Simulation summary

monoclinic Pd$_2$RhTe$_6$ in C2/m by r²SCAN+rVV10 => absorption cross section per unit volume of a small sphere in water from 400 to 700 nm 15 μm²/μm³, absorption cross section per unit volume of a small sphere in water from 700 to 1350 nm 4.2 μm²/μm³
orthorhombic Sc$_5$Pd$_4$Si$_6$ in Immm by r2SCAN => N_3d(E$_F$) of Sc in states/(eV·Sc atom) 0.53, N_4d(E$_F$) of Pd in states/(eV·Pd atom) 0.12, N_3p(E$_F$) of Si in states/(eV·Si atom) 0.15
CuInSeS in Cc by r2SCAN => magnitude of C$_Q$(In) 11.5 MHz, maximum indium nuclear quadrupole resonance (NQR) frequency 1.90 MHz, principal EFG component V$_{zz}$ at the Se site -16.5 ×10²¹ V/m², EFG asymmetry (Se) 0.38, principal EFG component V$_{zz}$ at the S site -5.97 ×10²¹ V/m², EFG asymmetry (S) 0.75
PdSbTe4 in P2/m by r²SCAN+rVV10 => minimum Pd–Te interatomic distance 2.74 angstrom, minimum Sb–Te interatomic distance 2.99 angstrom